B diffusion along the coincidence interface of Rh(111) with Si-terminated 3C-SiC(111) (matched at 4:3 surface cells, rotated by 30°, SiC strained by 0.7% and 0.7%) was studied in RPBE (remark: the same calculation in r2SCAN missed its lab check; an idealized interface), where its migration barrier of the interstitial B (along [-101]) equals 1.48 eV and its migration barrier of the interstitial B (along [1-21]) equals 1.48 eV.
Within RPBE, B diffusion along the Σ11 (113)[1-10] symmetric tilt grain boundary in fcc Cu (remark: the same calculation in r2SCAN missed its lab check) is found to have a migration barrier of the interstitial B (along [1-10]) of 1.48 eV and a migration barrier of the interstitial B (along [33-2]) of 1.48 eV.
B diffusion along the coincidence interface between Rh (111) and the (0001) face of β-Si₃N₄ (near-coincidence 25:3 cell, rotated through 30°, Si₃N₄ layer under 2% and 2% in-plane strain) was studied in GGA-PBEsol (remark: the same calculation in r2SCAN missed its lab check; an idealized interface), where its migration barrier of the interstitial B (along [-101]) equals 1.32 eV and its migration barrier of the interstitial B (along [1-21]) equals 1.32 eV.